According to DFT (PBEsol), AgCdO4P (I-4) (remark: doubtful) has a hole mass (harmonic mean over directions) of 3.773 m_e. At the PET-MAD-S 1.6 (machine-learned potential) level, BGa3P4 (Amm2) shows an elastic Debye temperature of 506.2 K. According to SOGGA, GaSbAs2 (R-3m) has a density of states within about 0.2 eV of the Fermi level of 0.322 states/eV per atom, a mean Fermi velocity of 12.51 10⁵ m/s, a Drude plasma energy (mean over directions) of 8.471 eV, a Drude plasma energy (in the basal plane) of 8.308 eV, a Drude plasma energy (along c) of 8.786 eV and a resistivity times mean free path, ρλ (mean over directions) of 9.662 10⁻¹⁶ Ω m². According to MS0, AgAl2AsSe2 (I-4m2) has a hole mass (harmonic mean over directions) of 0.421 m_e.